With PET-OMat-S (machine-learned potential), we obtain for Ru substituting for V in VCo3 (Pm-3m) (1 in 8) a ΔE_sub of 1.6 eV.
With HSE12s, we obtain for the (010) surface of MgNiSi (Pnma) (4.0 Å film) a density of states within about 0.2 eV of the Fermi energy of 0.413 states/eV per atom.
With r²SCAN, we obtain for In4SnTe5(100) surface (I4/mmm) (6.6 Å thick film) an E_vac − EF of 4.6 eV.
Calculations on a neutral Pd-on-Zr antisite in HfZr2Pd (P4/mmm) (32-atom cell, from the pure elements) with PET-OMat-S (machine-learned potential) yield a defect formation energy of -0.4 eV.